Formula & Space group & System & Method & Remark & e²qQ/h for ¹⁷O [MHz] & Voronoi spin population of the atom [electrons] \\
\hline
ferroelectric orthorhombic HfO$_{2}$ & - & $\mathrm{N_{O}}$-$\mathrm{N_{O}}$ pair, charge -1, spin 1/2, on the O site with 3 Hf at a mean 2.10 Å and the O site with 4 Hf at a mean 2.18 Å, about C1 symmetry, nucleus: O with 4 Hf at 2.12 to 2.26 Å, 2.8 Å from the atom with the most spin & r2SCAN on HSE06 geometries & this charge is never the stable one; the electron may be partly the host's own & -1.20 & 0.026 \\
tetragonal SrTiO3 & I4/mcm & Ru on Ti's site, charge 0, spin 1, about C1 symmetry, nucleus: O with 1 Ti at 1.89 Å, 1 Ru at 2.00 Å and 3 Sr at 2.68 to 2.78 Å, 2.0 Å from the atom with the most spin & r2SCAN on HSE06 geometries & some of the distortion may be the host's own & -3.62 & 0.036 \\
zircon-type ZrSiO$_{4}$ & - & $\mathrm{Va_{O}}$, charge +1, spin 1/2, about Cs symmetry, nucleus: O with 1 Si at 1.61 Å and 2 Zr at 2.15 to 2.30 Å, 1.61 Å from the atom with the most spin, mean of 2 alike & r2SCAN on HSE06 geometries & this charge is never the stable one & -2.91 & 0.054 \\
monoclinic ZrO$_{2}$ & - & $\mathrm{Si_{Zr}}$-$\mathrm{N_{O}}$ pair, charge 0, spin 1/2, on the O site with 4 Zr at a mean 2.21 Å, about C1 symmetry, nucleus: O with 3 Zr at 2.07 to 2.17 Å, 2.41 Å from the atom with the most spin & r2SCAN on HSE06 geometries & this charge is never the stable one & -1.08 & 0.145 \\
rutile SnO$_{2}$ & P4$_{2}$/mnm, No. 136 & $\mathrm{N_{O}}$-$\mathrm{F_{O}}$ pair, charge +1, spin 1/2, about C2v symmetry, nucleus: O with 3 Sn at 2.05 to 2.07 Å, 3.43 Å from the atom with the most spin, mean of 2 alike & r2SCAN on HSE06 geometries & - & 6.24 & 0.004 \\
α-Al2O3 & R-3c & Zn on Al's site next to Zn on Al's site, charge +1, spin 3/2, about C1 symmetry, nucleus: O with 3 Al at 1.89 to 1.96 Å and 1 Zn at 2.14 Å, 2.48 Å from the atom with the most spin & r2SCAN on HSE06 geometries & the ground state is unsure & -5.16 & 0.322 \\
ordered Hf$_{0.5}$Zr$_{0.5}$O$_{2}$ & Pc, No. 7 & $\mathrm{H_{i}}$-$\mathrm{Ti_{Hf}}$ pair, polar orthorhombic phase, Hf and Zr in alternate (001) planes, charge 0, spin 1/2, about C1 symmetry, nucleus: O with 1 Ti at 2.08 Å, 2 Zr at 2.13 to 2.24 Å and 1 Hf at 2.21 Å, 2.08 Å from the atom with the most spin & r2SCAN on HSE06 geometries & - & -0.83 & 0.017 \\
cubic Y2O3 & Ia-3 & Zr on Y's site next to a vacancy of Y, charge -1, spin 1/2, on the Y site with 6 O at a mean 2.28 Å and the Y site with 6 O at a mean 2.28 Å, about C1 symmetry, nucleus: O with 3 Y at 2.15 to 2.20 Å, 3.19 Å from the atom with the most spin & r2SCAN on HSE06 geometries & this charge is never the stable one & -1.87 & 0.044 \\